At the HSE level, interstitial Ru in diamond cubic Si in Fd-3m (charge +1, spin 1/2, about D2d symmetry, nucleus: Si with 4 Si at 2.35 to 2.36 Å, 4.53 Å from the atom with the most spin, mean of 4 alike) (remark: the isotropic part lacks core polarization) shows an A_iso(²⁹Si) of -18.9 MHz and an anisotropic HF interaction constant b for ²⁹Si (defined by A∥ = a + 2b) of -2.22 MHz.